Computed values

Task: estimate the r2SCAN result for silver chromium diselenide (AgCrSe₂) [R3̄m, no. 166].
Answer: elastic constant (C11) 126 GPa, elastic constant (C12) 46.6 GPa, elastic constant (C13) 58.3 GPa, elastic constant (C33) 104 GPa, elastic constant (C44) 8.8 GPa and elastic constant (C14) 2.8 GPa

Task: estimate the r2SCAN result for SmCu2Ge2 [I4/mmm].
Answer: elastic constant (C11) 196 GPa, elastic constant (C12) 53.6 GPa, elastic constant (C13) 77.3 GPa, elastic constant (C33) 179 GPa, elastic constant (C44) 69.2 GPa and elastic constant (C66) 54.8 GPa

Q: What does r2SCAN give for the La-Au-Ga-Al compound LaAuGaAl₂ [Imm2, no. 44]?
A: The elastic constant (C44) is 60.1 GPa, the elastic constant (C55) is 52.9 GPa and the elastic constant (C66) is 50.0 GPa.

Q: What does r2SCAN+rVV10 give for C₂₂H₂₈MnN₄O₆ [P1̄, no. 2]?
A: The elastic constant (C11) is 32.5 GPa, the elastic constant (C12) is 13.1 GPa, the elastic constant (C13) is 25.9 GPa, the elastic constant (C22) is 25.7 GPa, the elastic constant (C23) is 18.8 GPa and the elastic constant (C33) is 66.6 GPa.

Task: estimate the r2SCAN result for the lanthanum palladium silver silicide LaPdAgSi₂ [I4̄m2, no. 119].
Answer: elastic constant (C11) 182 GPa, elastic constant (C12) 62.7 GPa, elastic constant (C13) 91.1 GPa, elastic constant (C33) 177 GPa, elastic constant (C44) 72.0 GPa and elastic constant (C66) 53.6 GPa

Q: What does r2SCAN+rVV10 give for InSb₂Te [P4/mmm, no. 123]?
A: The elastic constant (C11) is 82.5 GPa, the elastic constant (C12) is 58.9 GPa, the elastic constant (C13) is 23.4 GPa, the elastic constant (C33) is 137 GPa, the elastic constant (C44) is 17.5 GPa and the elastic constant (C66) is 48.5 GPa.

Task: estimate the r2SCAN result for ZrCo3Si2 [P6/mmm].
Answer: elastic constant (C11) 403 GPa, elastic constant (C12) 93.3 GPa, elastic constant (C13) 132 GPa, elastic constant (C33) 468 GPa and elastic constant (C44) 131 GPa

Q: What does r2SCAN give for the Cr-Pd-Ga compound CrPd₉Ga₂ [P4/mmm, no. 123]?
A: The elastic constant (C11) is 210 GPa, the elastic constant (C12) is 150 GPa, the elastic constant (C13) is 158 GPa, the elastic constant (C33) is 205 GPa, the elastic constant (C44) is 79.2 GPa and the elastic constant (C66) is 73.3 GPa.

Task: estimate the r2SCAN result for the Ru-Al compound RuAl₄ [Cm, no. 8].
Answer: elastic constant (C46) 0.4 GPa

Q: What does r2SCAN give for Ti4MoSe4 [I4/m]?
A: The elastic constant (C16) is 3.4 GPa.

Task: estimate the r2SCAN result for Sr2MgRhO6 [I4/m].
Answer: elastic constant (C16) -0.1 GPa

Task: estimate the r2SCAN result for CrAu4 [I4/m].
Answer: elastic constant (C16) -15.9 GPa

Q: What does r2SCAN+rVV10 give for SiP4H8 [P21/c]?
A: The elastic constant (C11) is 11.5 GPa, the elastic constant (C12) is 5.0 GPa, the elastic constant (C13) is 4.8 GPa, the elastic constant (C22) is 14.1 GPa, the elastic constant (C23) is 5.3 GPa and the elastic constant (C33) is 11.0 GPa.

Task: estimate the r2SCAN result for the thulium platinum phosphide TmPtP [P6̄m2, no. 187].
Answer: elastic constant (C11) 257 GPa, elastic constant (C12) 178 GPa, elastic constant (C13) 83.9 GPa, elastic constant (C33) 165 GPa and elastic constant (C44) 54.7 GPa

Q: What does r2SCAN give for the Co-Ga compound CoGa₃ [Cmcm, no. 63]?
A: The elastic constant (C11) is 127 GPa, the elastic constant (C12) is 88.7 GPa, the elastic constant (C13) is 91.2 GPa, the elastic constant (C22) is 260 GPa, the elastic constant (C23) is 76.1 GPa and the elastic constant (C33) is 141 GPa.

Q: What does r2SCAN give for the Zr-Ag compound ZrAg₂ [I4/mmm, no. 139] (remark: elastically unstable)?
A: The elastic constant (C11) is 129 GPa, the elastic constant (C12) is 135 GPa, the elastic constant (C13) is 94.9 GPa, the elastic constant (C33) is 175 GPa, the elastic constant (C44) is 58.2 GPa and the elastic constant (C66) is 92.7 GPa.

Task: estimate the r2SCAN result for the Mg-Pd-Zn compound Mg₆PdZn₅ [P2/m, no. 10].
Answer: elastic constant (C46) -0.5 GPa

Q: What does r2SCAN give for the strontium bismuth oxide Sr₄BiO₇ [P2₁, no. 4]?
A: The elastic constant (C11) is 165 GPa, the elastic constant (C12) is 49.7 GPa, the elastic constant (C13) is 80.0 GPa, the elastic constant (C22) is 118 GPa, the elastic constant (C23) is 56.9 GPa and the elastic constant (C33) is 143 GPa.

Q: What does r2SCAN give for SrNb8O14 [Pbam]?
A: The elastic constant (C11) is 231 GPa, the elastic constant (C12) is 145 GPa, the elastic constant (C13) is 120 GPa, the elastic constant (C22) is 348 GPa, the elastic constant (C23) is 134 GPa and the elastic constant (C33) is 378 GPa.

Q: What does r2SCAN give for indium antimonate (InSbO₄) [P2₁/c, no. 14]?
A: The elastic constant (C44) is 80.7 GPa, the elastic constant (C55) is 60.1 GPa, the elastic constant (C66) is 69.8 GPa, the elastic constant (C15) is 9.9 GPa, the elastic constant (C25) is 23.6 GPa and the elastic constant (C35) is -11.2 GPa.

Q: What does r2SCAN give for the Cu-Ag-Zn compound Cu₂AgZn₆ [C2/m, no. 12]?
A: The elastic constant (C46) is -4.1 GPa.

Q: What does r2SCAN+rVV10 give for Sb₂Se [C2/m, no. 12]?
A: The elastic constant (C46) is 17.4 GPa.

Q: What does r2SCAN give for YIr3P [I4mm]?
A: The elastic constant (C11) is 299 GPa, the elastic constant (C12) is 183 GPa, the elastic constant (C13) is 178 GPa, the elastic constant (C33) is 358 GPa, the elastic constant (C44) is 78.4 GPa and the elastic constant (C66) is 132 GPa.

Q: What does r2SCAN+rVV10 give for C7H9AgF4O4S2 [P-1]?
A: The elastic constant (C45) is 0.3 GPa, the elastic constant (C46) is -2.4 GPa and the elastic constant (C56) is -0.8 GPa.

Q: What does r2SCAN+rVV10 give for the cobalt palladium telluride CoPdTe₄ [P2/m, no. 10]?
A: The elastic constant (C11) is 57.3 GPa, the elastic constant (C12) is 34.5 GPa, the elastic constant (C13) is 31.9 GPa, the elastic constant (C22) is 124 GPa, the elastic constant (C23) is 52.3 GPa and the elastic constant (C33) is 137 GPa.

Q: What does r2SCAN+rVV10 give for the Sr-Ca-Pt-Al compound SrCaPtAl [R3m, no. 160]?
A: The elastic constant (C11) is 56.9 GPa, the elastic constant (C12) is 43.3 GPa, the elastic constant (C13) is 19.4 GPa, the elastic constant (C33) is 27.3 GPa, the elastic constant (C44) is 7.1 GPa and the elastic constant (C14) is 3.1 GPa.

Task: estimate the r2SCAN result for the Sc-Pd-Ag compound ScPdAg [Cmcm, no. 63].
Answer: elastic constant (C11) 144 GPa, elastic constant (C12) 98.1 GPa, elastic constant (C13) 120 GPa, elastic constant (C22) 156 GPa, elastic constant (C23) 67.6 GPa and elastic constant (C33) 152 GPa

Q: What does r2SCAN give for CaBi₂B₄O₁₀ [P1̄, no. 2]?
A: The elastic constant (C24) is -0.9 GPa, the elastic constant (C25) is 4.2 GPa, the elastic constant (C26) is -5.6 GPa, the elastic constant (C34) is 18.3 GPa, the elastic constant (C35) is 9.4 GPa and the elastic constant (C36) is -0.2 GPa.

Task: estimate the r2SCAN result for MnSi₄P₄ [P1, no. 1].
Answer: elastic constant (C44) 85.2 GPa, elastic constant (C55) 109 GPa, elastic constant (C66) 99.7 GPa, elastic constant (C14) -6.9 GPa, elastic constant (C15) 6.2 GPa and elastic constant (C16) 8.1 GPa

Task: estimate the r2SCAN result for Ba3Rh4Zn2 [C2/m].
Answer: elastic constant (C11) 87.5 GPa, elastic constant (C12) 30.3 GPa, elastic constant (C13) 41.7 GPa, elastic constant (C22) 130 GPa, elastic constant (C23) 45.6 GPa and elastic constant (C33) 80.2 GPa

Task: estimate the r2SCAN result for GeRuS [Pmn2₁, no. 31].
Answer: elastic constant (C11) 253 GPa, elastic constant (C12) 47.9 GPa, elastic constant (C13) 104 GPa, elastic constant (C22) 341 GPa, elastic constant (C23) 96.0 GPa and elastic constant (C33) 297 GPa

Task: estimate the r2SCAN result for the V-Au compound V₁₅Au [Pmmm, no. 47].
Answer: elastic constant (C44) 56.4 GPa, elastic constant (C55) 60.3 GPa and elastic constant (C66) 61.0 GPa